DFT results

When Sc$_3$ZrAg$_2$ in P4/mmm is calculated with DFT (r2SCAN), the volume is 21.2 Å³ per atom. We ran r2SCAN+rVV10 on KBi(C$_2$O$_4$)$_2$·5H$_2$O in Fdd2 and found that its volume is 10.3 Å³ per atom.